{"compound": "ZnCdO₂", "space_group": "#156", "system": "+1.2% (0001) biaxial strain", "method": "DFT-PBEsol", "strain energy [meV atom⁻¹]": 1.412, "half-trace of the in-plane stress tensor (compression negative) [GPa]": 1.676}
{"compound": "Ru2RhNiAl4", "space_group": "R-3m", "system": "-1% uniaxial strain along [0001]", "method": "PET-OMat-S (machine-learned potential)", "strain energy [meV atom⁻¹]": 1.223, "uniaxial stress (tension positive) [GPa]": -3.032}
{"compound": "Nb₈C₃N₅", "space_group": "#47", "system": "+1.5% (001) biaxial strain", "method": "DFT-PBE", "remark": "doubtful", "strain energy [meV atom⁻¹]": 6.654}
{"compound": "ScVAs2", "space_group": "R-3m", "system": "-1.6% biaxial strain in the (0001) plane", "method": "PET-OMat-S (machine-learned potential)", "strain energy [meV atom⁻¹]": 3.889, "half-trace of the in-plane stress tensor (compression negative) [GPa]": -2.236}
{"compound": "CdTe", "system": "+1.5% (001) biaxial strain", "method": "Stillinger-Weber (force field)", "strain energy [meV atom⁻¹]": 2.198, "half-trace of the in-plane stress tensor (compression negative) [GPa]": 0.672}
{"compound": "H2CdO2", "space_group": "P-3m1", "system": "-2.4% biaxial strain in the (0001) plane, other dimensions held", "method": "PET-OMAD-S+D3(BJ) (machine-learned potential)", "strain energy [meV atom⁻¹]": 5.893, "half-trace of the in-plane stress tensor (compression negative) [GPa]": -4.389}
{"compound": "Ti₂ZrSr₃O₉", "space_group": "#164", "system": "+2.25% [11-20]/[0001] shear strain", "method": "MACE-MPA-0+D3(BJ) (machine-learned potential)", "strain energy [meV atom⁻¹]": 2.209, "shear stress τ [GPa]": 2.454}
{"compound": "V₂SiN₂S₂", "space_group": "#187", "system": "-1.6% (0001) biaxial strain", "method": "DFT-PBEsol", "strain energy [meV atom⁻¹]": 9.968, "half-trace of the in-plane stress tensor (compression negative) [GPa]": -9.041}